Computed values

SevenNet-0 (machine-learned potential) predicts that intermetallic Pt8In [I4/mmm] has a C44 of 60.52 GPa, a Poisson's ratio ν_H in the Hill approximation of 0.418, a longitudinal sound velocity v_l (polycrystalline) of 3.861 km s⁻¹, a polycrystalline shear wave velocity of 1.452 km s⁻¹ and a Debye temperature from elastic wave velocities of 194.0 K.